DFT results

zircon-type HfSiO$_{4}$, Al$_{\mathrm{Si}}$–N$_{\mathrm{O}}$, charge +3, spin 1/2, about C1 symmetry, nucleus: Si with 4 O at 1.62 to 1.64 Å, 3.02 Å from the atom with the most spin | HSE06 (remark: the isotropic part lacks core polarization) | isotropic HFCC of ²⁹Si -0.02 MHz | ²⁹Si dipolar hyperfine coupling T (A∥ = a$_{iso}$ + 2T) -0.48 MHz
a-InGaZnO (In:Ga:Zn = 3:2:1), O atom (bonded to 1 In and 2 Ga; 3.91 Å from the defect) at an O vacancy (charge +2; the missing O was bonded to 2 In, 1 Ga and 1 Zn; nearest metals Ga at 2.0 Å, In at 2.1 Å, Zn at 2.2 Å, In at 2.2 Å and In at 3.4 Å) | LAK on r2SCAN geometries (remark: such values missed their lab check; a learned potential made the glass) | ¹⁷O quadrupole coupling C_Q (eQV_zz/h) 3.89 MHz
antipolar orthorhombic (Pbca) Hf0.5Zr0.5O2 with Gd on 12.5% of the cation sites and compensating vacancies on 3.12% of the O sites, clamped to the polar phase's (111) plane at +2% biaxial strain, in its own lowest orientation, one quasi-random Hf14Zr14Gd4O62 cell | r2SCAN+rVV10 | effective coordination number around Gd 6.7 | average first-shell bond length of Gd 2.331 Å | effective coordination number around Hf 6.6 | average first-shell bond length of Hf 2.136 Å | effective coordination number around Zr 6.5 | average first-shell bond length of Zr 2.152 Å
Si$_{0.5}$Ge$_{0.5}$(100)-(2×1) with one H on each dimer atom, then O added at 13.1 per nm², recoil ejection of SiO from the surface, kick along the outward normal to the group SiO as a whole with ligands that it shared with its neighbours, which has 3 Si-O and 1 O-Si bonds to the surface and whose Si lies 4.83 Å below the highest atom, 1.22 nm² cell at 0 K, one trajectory after a recoil of 22.4 eV | r2SCAN molecular dynamics | Δz of SiO at 5.53 fs 0.53 Å | Δz of SiO at 11.58 fs 1.04 Å | Δz of SiO at 18.76 fs 1.52 Å | Δz of SiO at 28.63 fs 2.08 Å | Δz of SiO at 38.99 fs 2.56 Å | Δz of SiO at 50.54 fs 3.02 Å
ordered ZnSe$_{0.25}$S$_{0.75}$ (space group P$\bar{4}$3m), Co$_{\mathrm{i}}$, an ordered alloy, with the pure elements as reservoirs | r2SCAN with HSE06 band edges (remark: a lower state may be missing; not checked against measurements) | ΔH$_{f}$ (E$_{F}$ = E$_{VBM}$ + E$_{g}$/2) 1.81 eV | equilibrium charge state for a mid-gap Fermi level 1 e
β-Ga$_{2}$O$_{3}$ (space group C2/m), Li$_{\mathrm{Ga}}$–N$_{\mathrm{O}}$, charge 0, spin 1/2, on the O site with 3 Ga at a mean 1.91 Å and the Ga site with 6 O at a mean 2.00 Å, about C1 symmetry, nucleus: O with 3 Ga at 1.83 to 1.99 Å, 2.63 Å from the atom with the most spin | r2SCAN on HSE06 geometries | C$_{Q}$(¹⁷O) 4.97 MHz | net spin within the atom's Voronoi cell 0.024 electrons
amorphous In-Zn-O with In:Zn = 1:2, Zn atom (bonded to 4 O; 3.14 Å from the defect) at an O vacancy holding one H (charge +1; as H on metal; the missing O was bonded to 3 Zn; nearest metals Zn at 1.7 Å, Zn at 1.8 Å, Zn at 2.7 Å, Zn at 2.9 Å and Zn at 3.2 Å) | LAK on r2SCAN geometries (remark: such values missed their lab check; a learned potential made the glass) | ⁶⁷Zn quadrupole coupling constant (C_Q) 28.1 MHz
bare RuAl(110), ordered monolayer of the phosphonic acid C11H25O4P (R-PO(OH)2 → RPO3H* + ½ H2, R = 11-hydroxyundecyl) | BEEF-vdW on rev-vdW-DF2 geometries (remark: not checked against measurements; r2SCAN+rVV10's magnetism here may be an artefact; a small difference, which magnifies errors) | reaction energy ΔE$_{r}$ per molecule inserted into the monolayer (from 3.19 to 3.99 molecules/nm², negative if downhill) -1.7 eV
O vacancy with added H near the interface of HfO$_{2}$/SiO$_{2}$ on Si(001) (model 2), 0.8 Å into the amorphous SiO2 from interface 1, the upper (001) face of Si against SiO2 | HSE06 (remark: one site in one model; the passivant doesn't stay bonded at the defect; its depth differs with its charge) | net spin moment of the cell at charge -1 0.00 Bohr magnetons | minimum bond length at the H atom (H–Si bond), charge state -1 1.640 Å | IAO charge of the H atom, charge state -1 -0.23 e
niobium carbide (NbC) (space group Fm$\bar{3}$m), in tension along [111], other stresses relaxed | r²SCAN (remark: past the first instability in r2SCAN) | shortest Nb–C bond length at peak stress among bonds present in the unstrained crystal 2.42 Å | d$_{max}$(Nb–C) at peak stress over pairs that are neighbors at zero strain 2.42 Å
amorphous In-Zn-O with In:Zn = 2:1, O atom (bonded to 3 In and 1 Zn; 3.99 Å from the defect) at an O vacancy holding two H (charge +2; as one H on metal and a hydroxyl; the missing O was bonded to 2 In and 2 Zn; nearest metals Zn at 2.2 Å, In at 2.2 Å, Zn at 2.3 Å, In at 2.6 Å and In at 2.9 Å) | LAK on r2SCAN geometries (remark: such values missed their lab check; a learned potential made the glass; includes a lasting rearrangement of the glass) | ¹⁷O quadrupole coupling C_Q (eQV_zz/h) -0.88 MHz
SnSSe (S-Sn-Se from the bottom) on PtSe$_{2}$ bilayer with both layers on AbC sites, sites lettered from the bottom, anions in capitals, strained to a common lattice | LDA (remark: not checked against measurements; rough, as the gap is nearly or fully closed) | valence band edge E$_{v}$ relative to the vacuum above the top surface -5.277 eV | E$_{CBM}$ − E$_{vac}$ (top side) -5.158 eV
bixbyite In2O3 (space group Ia-3), Al on In's site next to N on O's site, charge +2, spin 1/2, on the In site with 6 O at a mean 2.19 Å, about C1 symmetry, nucleus: In with 6 O at 2.13 to 2.36 Å, 3.34 Å from the atom with the most spin | r2SCAN on HSE06 geometries (remark: the isotropic part lacks core polarization) | ¹¹⁵In isotropic hyperfine constant 98.8 MHz | anisotropic ¹¹⁵In hyperfine interaction constant b (A∥ = a + 2b) 7.66 MHz
2H-MoTe$_{2}$ (P63/mmc) substitutionally doped with tantalum to 5.4×10²⁰ cm⁻³ (4.17% of the molybdenum sites), bulk layered crystal, periodic array of neutral dopants, at the undoped r2SCAN+rVV10 lattice, no spin-orbit coupling | LAK on r2SCAN+rVV10 geometries (remark: the same calculation in HSE06 missed its lab check; the sampled k-points may miss some valleys) | hole optical effective mass (undoped host, same hole concentration, jellium background) 1.18 m_e | bare plasma frequency ω$_{p}$ of the pristine host at equal hole density in a uniform neutralising background 0.794 eV
otherwise clean AlN(10-10), reaction Ga(C2H5)3(g) + NH2* → NH(Ga(C2H5)2)* + C2H6(g) (exchange with a surface group; the two bonds swap partners) at a surface Al atom, a neighbouring N bears H, 1.23 nm² cell | r2SCAN+rVV10 (remark: not checked against measurements; crowded by its periodic images) | surface reaction barrier from the adsorbed reactant, E$_{act}$ 1.82 eV | E$_{TS}$ relative to separated reactants -0.36 eV | reverse barrier from the adsorbed products 1.61 eV
molybdenum carbide (Mo$_{2}$C) (space group Pbcn), Zn$_{\mathrm{C}}$ | RPBE on r2SCAN geometries (remark: not checked against measurements) | heat of solution of zinc (references: bulk Zn, diamond-phase carbon) 4.87 eV